According to PBEsol, Sr2ZrSnO6 (space group I4/m) has a ΔE relative to Pmm2 of -48.50 meV per atom.
According to r2SCAN, Pb2ZrTiO6 (space group P4mm) (remark: doubtful: it includes the strain energy of another functional's geometry) has a ΔE relative to Pmm2 of -9.23 meV per atom.
According to LDA, MoRe3 (space group P-6m2) (remark: doubtful: it includes the strain energy of another functional's geometry) has a ΔE relative to Pmm2 of -5.56 meV per atom.
According to WC, TiNbN<sub>2</sub> (space group I4<sub>1</sub>/amd) (remark: doubtful: it includes the strain energy of another functional's geometry) has a ΔE relative to Pmm2 of -117.7 meV per atom.
At the PBE level, ditantalum pentoxide (Ta<sub>2</sub>O<sub>5</sub>) (space group I4/mmm) shows a ΔE relative to Pmm2 of 66.17 meV per atom.
According to MACE-MPA-0 (machine-learned potential), Sr<sub>2</sub>ZrTiO<sub>6</sub> (space group I4/m) has a ΔE relative to Pmm2 of -20.81 meV per atom.
At the LAK level, Sn<sub>2</sub>ZrTiO<sub>6</sub> (space group P4mm) (remark: doubtful: it includes the strain energy of another functional's geometry) shows a ΔE relative to Pmm2 of -6.96 meV per atom.
At the SCAN level, BaSrZr<sub>2</sub>O<sub>6</sub> (space group P4/mmm) (remark: doubtful: it includes the strain energy of another functional's geometry) shows a ΔE relative to Pmm2 of -0.71 meV per atom.